Simulation summary

* interstitial-type O defect near the boundary of non-crystalline HfO<sub>2</sub> on non-crystalline InGaZnO<sub>4</sub>, 1.1 Å into the amorphous HfO2 from interface 2, bonded to 1 Hf + 1 O + 1 Zn at charge +2, bonded to 3 Hf at charge -2: TASK (remark: one site in one model; one charge is only metastable; the glass itself may hold the carrier; its depth differs with its charge; the same calculation in HSE06 missed its lab check) (+2/0) charge transition level above the VBM of amorphous InGaZnO<sub>4</sub> 0.19 eV, (+1/0) charge transition level above the VBM of amorphous InGaZnO<sub>4</sub> -0.15 eV
* O_i near the amorphous SiO<sub>2</sub>/amorphous InGaZnO<sub>4</sub> interface, model 2, 6.3 Å into the amorphous InGaZnO4 from interface 2, bonded to 1 Ga + 1 In + 1 Zn at charge +2, bonded to 1 Ga + 1 In + 1 Zn at charge -2: r²SCAN (remark: one site in one model; the glass itself may hold the carrier; the defect moves or rebonds away from this site; not converged with the cell's size; its depth differs with its charge; the same calculation in HSE06 missed its lab check) (0/-2) charge transition level above the VBM of amorphous InGaZnO<sub>4</sub> 0.85 eV
* 2 H added to a Ga vacancy near the interface of a-Al<sub>2</sub>O<sub>3</sub> deposited on a-InGaZnO<sub>4</sub>, depth in a-InGaZnO<sub>4</sub> = 2.2 Å, relative to interface 1: TASK (remark: one site in one model; a metastable level in HSE06; the glass itself may hold the carrier; includes a wider rearrangement of the stack; the same calculation in HSE06 missed its lab check) (+3/+2) charge transition level above the VBM of amorphous InGaZnO<sub>4</sub> 0.57 eV, (+1/0) charge transition level above the VBM of amorphous InGaZnO<sub>4</sub> 0.29 eV